Relaxed structures from a DFT study of one H atom on free-standing graphene with a divacancy rebuilt as three pentagons and three heptagons

They can include metastable forms, forms that only their symmetry keeps from distorting, and reference structures, such as a clean host or a free molecule. Many lattices were held, and may come from another functional. Learned potentials proposed many of the starting structures, and made any amorphous part.

A sheet (70 C and 1 H atoms), relaxed in r2SCAN+rVV10:
71
Lattice="14.7365 0 0 -7.3683 12.7622 0 0 0 14" pbc="T T F"
C 14.656 0 6.332
C 3.75 0.703 6.293
C 6.213 0.706 6.26
C 8.703 0.709 6.269
C 11.248 0.722 6.278
C 13.974 1.286 6.31
C 4.969 1.411 6.272
C 7.447 1.415 6.269
C 9.95 1.421 6.277
C 12.459 1.506 6.288
C -0.173 2.694 6.338
C 4.908 2.81 6.298
C 7.391 2.836 6.285
C 9.847 2.847 6.29
C 12.248 2.902 6.303
C 3.625 3.44 6.324
C 6.143 3.535 6.299
C -1.273 3.593 6.327
C 8.607 3.559 6.296
C 11.032 3.601 6.303
C 1.16 4.84 6.342
C 3.633 4.873 6.325
C 6.126 4.947 6.315
C -1.266 4.995 6.331
C 8.584 4.987 6.314
C 11.015 5.03 6.318
C -0.022 5.649 6.335
C 2.4 5.576 6.333
C 4.869 5.612 6.321
C -2.495 5.73 6.325
C 7.354 5.685 6.322
C 9.788 5.75 6.323
C 2.419 7.013 6.322
C 4.872 7.031 6.323
C -0.013 7.076 6.322
C 7.346 7.114 6.335
C -2.5 7.15 6.323
C 9.767 7.186 6.335
C 3.648 7.733 6.317
C -1.24 7.815 6.317
C 1.217 7.775 6.314
C 6.104 7.767 6.33
C -3.734 7.89 6.327
C 8.529 7.921 6.343
C -1.224 9.227 6.301
C 1.24 9.203 6.296
C 3.664 9.163 6.302
C 6.095 9.17 6.326
C -3.742 9.322 6.326
C 0.024 9.926 6.287
C 2.481 9.916 6.29
C 4.882 9.861 6.301
C -2.459 9.951 6.301
C 7.199 10.067 6.338
C 0.079 11.348 6.27
C 2.582 11.342 6.277
C 5.092 11.258 6.287
C -2.399 11.351 6.275
C 6.608 11.482 6.31
C 3.88 12.042 6.278
C -3.617 12.058 6.295
C -1.154 12.056 6.262
C 1.335 12.053 6.269
C 2.461 1.24 6.362
C 2.374 2.666 6.355
C 1.115 3.373 6.352
C 8.482 9.389 6.354
C -4.992 10.099 6.357
C -4.908 11.52 6.365
C 1.48 0 6.632
H 1.463 0.003 7.74

A sheet (70 C and 1 H atoms), relaxed in r2SCAN+rVV10:
71
Lattice="14.7365 0 0 -7.3683 12.7622 0 0 0 14" pbc="T T F"
C -2.495 5.732 6.249
C -0.012 7.076 6.247
C -2.494 7.153 6.238
C -1.241 7.814 6.232
C -3.735 7.893 6.245
C -1.224 9.231 6.229
C 1.248 9.208 6.247
C -3.742 9.322 6.241
C 0.027 9.929 6.236
C -2.457 9.951 6.234
C 0.08 11.347 6.246
C -0.014 0.03 6.322
C 1.484 0.003 6.32
C 3.747 0.694 6.303
C 6.209 0.705 6.285
C 8.708 0.711 6.273
C 11.257 0.721 6.274
C 2.418 1.2 6.318
C -0.736 1.311 6.29
C 4.959 1.402 6.303
C 7.444 1.414 6.289
C 9.951 1.421 6.276
C 12.474 1.508 6.281
C -0.172 2.704 6.277
C 2.358 2.652 6.316
C 4.904 2.807 6.324
C 7.389 2.832 6.311
C 9.848 2.849 6.282
C 12.253 2.903 6.268
C 1.119 3.372 6.294
C 3.615 3.43 6.326
C 6.135 3.528 6.333
C -1.276 3.599 6.264
C 8.606 3.557 6.302
C 11.033 3.6 6.27
C 1.164 4.846 6.286
C 3.627 4.861 6.332
C -1.266 5 6.255
C 8.587 4.987 6.314
C 11.018 5.025 6.264
C 2.397 5.573 6.308
C -0.02 5.653 6.26
C 9.788 5.74 6.284
C 2.418 7.015 6.299
C 9.774 7.18 6.277
C 3.649 7.735 6.336
C 1.221 7.774 6.26
C 8.541 7.914 6.337
C 3.668 9.159 6.307
C 8.528 9.36 6.337
C 2.486 9.912 6.259
C -5.006 10.092 6.277
C 2.594 11.348 6.258
C 5.132 11.28 6.303
C -2.407 11.355 6.256
C 6.574 11.528 6.335
C -4.954 11.56 6.296
C 3.882 12.05 6.27
C -3.626 12.062 6.284
C -1.16 12.053 6.26
C 1.34 12.052 6.256
C 6.121 4.944 6.36
C 4.865 5.601 6.359
C 7.352 5.688 6.362
C 4.869 7.026 6.381
C 7.344 7.104 6.404
C 6.094 7.755 6.449
C 4.9 9.851 6.357
C 6.069 9.153 6.496
C 7.212 10.083 6.669
H 7.303 10.218 7.771

A sheet (70 C and 1 H atoms, net moment 1 μB), relaxed in r2SCAN+rVV10:
71
Lattice="14.7365 0 0 -7.3683 12.7622 0 0 0 14" pbc="T T F"
C 1.488 0 5.734
C 3.748 0.693 5.736
C 6.209 0.702 5.737
C 8.705 0.709 5.737
C 11.256 0.718 5.735
C 2.417 1.197 5.735
C -0.747 1.291 5.735
C 4.959 1.401 5.736
C 7.446 1.411 5.737
C 9.954 1.416 5.736
C 12.479 1.496 5.735
C -0.175 2.693 5.735
C 2.357 2.651 5.734
C 4.903 2.806 5.735
C 7.389 2.83 5.735
C 9.847 2.843 5.735
C 12.252 2.9 5.734
C 1.114 3.369 5.734
C 3.611 3.427 5.734
C 6.133 3.526 5.734
C -1.277 3.595 5.734
C 8.606 3.551 5.735
C 11.034 3.596 5.734
C 1.159 4.843 5.734
C 3.625 4.863 5.733
C 6.121 4.941 5.733
C -1.27 4.997 5.734
C 8.582 4.985 5.734
C 11.015 5.026 5.734
C 2.395 5.573 5.734
C 4.863 5.603 5.733
C -2.5 5.731 5.734
C -0.026 5.651 5.734
C 7.349 5.679 5.733
C 9.783 5.744 5.734
C 2.417 7.015 5.734
C 4.869 7.027 5.733
C -0.017 7.077 5.734
C 7.342 7.108 5.733
C -2.505 7.156 5.734
C 9.763 7.185 5.734
C 3.647 7.733 5.734
C -1.247 7.816 5.735
C 1.215 7.773 5.735
C 6.099 7.76 5.733
C -3.743 7.895 5.734
C 8.526 7.915 5.733
C -1.232 9.231 5.736
C 1.24 9.206 5.736
C 3.667 9.164 5.735
C 6.092 9.164 5.734
C -3.754 9.331 5.735
C 8.481 9.39 5.734
C 0.022 9.927 5.737
C 2.481 9.915 5.736
C 4.887 9.861 5.735
C -2.465 9.952 5.736
C -5.01 10.109 5.734
C 7.195 10.062 5.734
C 0.08 11.347 5.738
C 2.588 11.343 5.737
C 5.113 11.264 5.736
C -2.407 11.356 5.737
C 6.623 11.473 5.735
C -4.948 11.557 5.735
C 1.337 12.05 5.738
C 3.888 12.042 5.736
C -3.618 12.063 5.736
C -1.158 12.055 5.737
C 7.365 12.758 5.733
H 13.205 0.154 8.267

A sheet (70 C and 1 H atoms, net moment 1 μB), relaxed in r2SCAN+rVV10:
71
Lattice="14.7365 0 0 -7.3683 12.7622 0 0 0 14" pbc="T T F"
H 7.365 12.761 6.242
C -0.001 0.001 7.348
C 1.546 0.001 7.685
C 8.717 0.712 7.732
C 11.267 0.72 7.715
C 2.432 1.187 7.721
C -0.774 1.341 7.685
C 7.459 1.413 7.742
C 9.963 1.42 7.728
C 12.489 1.514 7.722
C 2.355 2.645 7.713
C -0.19 2.701 7.721
C 4.907 2.808 7.74
C 7.396 2.832 7.74
C 9.849 2.847 7.741
C 1.111 3.364 7.713
C 3.613 3.423 7.727
C 6.137 3.527 7.739
C 8.61 3.553 7.74
C 1.155 4.842 7.727
C 3.624 4.857 7.731
C 6.121 4.94 7.739
C 8.583 4.99 7.74
C 2.392 5.568 7.731
C 4.861 5.595 7.74
C -0.025 5.655 7.74
C 7.352 5.681 7.739
C 9.781 5.755 7.742
C 2.413 7.008 7.74
C -0.016 7.079 7.739
C 7.344 7.108 7.739
C -2.508 7.168 7.742
C 9.76 7.194 7.732
C -1.248 7.822 7.74
C 1.215 7.772 7.738
C -3.744 7.906 7.733
C 8.523 7.92 7.728
C -1.231 9.234 7.739
C 1.242 9.209 7.738
C -3.754 9.34 7.729
C 8.479 9.399 7.715
C 0.028 9.93 7.739
C 2.481 9.915 7.739
C -2.461 9.955 7.741
C -5.012 10.119 7.715
C 7.18 10.059 7.721
C 5.119 11.248 7.721
C 0.091 11.349 7.741
C 2.595 11.343 7.727
C 6.595 11.425 7.687
C -4.935 11.574 7.722
C 3.898 12.044 7.714
C 1.348 12.051 7.732
C 3.778 0.692 7.758
C 6.226 0.703 7.754
C 4.975 1.401 7.756
C 12.245 2.927 7.758
C -1.292 3.619 7.758
C 11.033 3.61 7.757
C -1.276 5.01 7.756
C 11.012 5.042 7.754
C -2.507 5.745 7.754
C 4.863 7.018 7.751
C 3.644 7.721 7.751
C 6.093 7.752 7.753
C 6.078 9.143 7.754
C 3.665 9.154 7.753
C 4.877 9.837 7.754
C -2.393 11.361 7.757
C -3.589 12.069 7.758
C -1.142 12.059 7.754
